Simulation summary

When Li4CaAs2 (R-3m, No. 166) is calculated with r²SCAN+rVV10, the density ρ is 2.91 g/cm3, the ΔE vs. competing phases is 7 meV atom⁻¹ and the cohesive energy is 3.11 eV per atom.
We ran r²SCAN on PdTi4Te8 (C2/m) and found that its density ρ is 6.47 g/cm3, its ΔE vs. competing phases is 17 meV atom⁻¹, its cohesive energy is 3.93 eV per atom and its density of states at the Fermi energy is 0.41 per eV per atom.
When SnTe (Cmcm, No. 63) is calculated with rev-vdW-DF2, the density ρ is 6.31 g/cm3 and the ΔE vs. competing phases is 29 meV atom⁻¹. Experiment gives SnTe (rock salt, Fm-3m) a density of 6410 kg/m³, or 6.41 g/cm³ (300 K).
We ran r²SCAN+rVV10 on NbVO5 (Pnma, No. 62) and found that its density ρ is 3.82 g/cm3, its ΔE vs. competing phases is 28 meV atom⁻¹ and its cohesive energy is 6.42 eV per atom.
When CaTh(BO3)2 (R-3, No. 148) is calculated with r²SCAN, the density ρ is 5.07 g/cm3, the ΔE vs. competing phases is 54 meV atom⁻¹ and the cohesive energy is 7.00 eV per atom.
When K2MnRhH6 (Fm-3m, No. 225) is calculated with r²SCAN, the density ρ is 3.49 g/cm3, the ΔE vs. competing phases is 106 meV atom⁻¹, the cohesive energy is 2.66 eV per atom and the density of states at the Fermi energy is 0.11 per eV per atom.
We ran r²SCAN on Na2MgNb4O8 (P2/m, No. 10) and found that its density ρ is 5.74 g/cm3, its ΔE vs. competing phases is 7 meV atom⁻¹ and its cohesive energy is 6.08 eV per atom.
When Li2MgHfZrN4 (P2/c, No. 13) is calculated with r²SCAN, the density ρ is 6.34 g/cm3, the ΔE vs. competing phases is 13 meV atom⁻¹ and the cohesive energy is 5.47 eV per atom.
When BaCe2Ir5 (R-3m) is calculated with r²SCAN, the density ρ is 11.06 g/cm3, the ΔE vs. competing phases is 84 meV atom⁻¹, the cohesive energy is 6.31 eV per atom and the density of states at the Fermi energy is 1.10 per eV per atom.
When Hg9O2F14 (P-3, No. 147) is calculated with r²SCAN+rVV10, the density ρ is 9.22 g/cm3, the ΔE vs. competing phases is 19 meV atom⁻¹ and the cohesive energy is 2.45 eV per atom.
We ran r²SCAN+rVV10 on Na3Ba13Ir4 (Im-3m) and found that its density ρ is 4.71 g/cm3 and its cohesive energy is 3.24 eV per atom.
When Ba2Ti3TaAs4O2 (Cmmm, No. 65) is calculated with GGA-PBEsol, the density ρ is 6.57 g/cm3, the ΔE vs. competing phases is 47 meV atom⁻¹ and the density of states at the Fermi energy is 0.58 per eV per atom.